Computed values

- MoNbS₄ (space group #51): rev-vdW-DF2 mean atomic volume 18.8 Å^3/atom
- Li2GaPTe (space group P4/mmm), Si substituting for Ga, 12.5% Si: GGA-PBE (remark: doubtful) density of electronic states g(E) within roughly 0.4 eV on either side of the Fermi level 0.280 states/eV per atom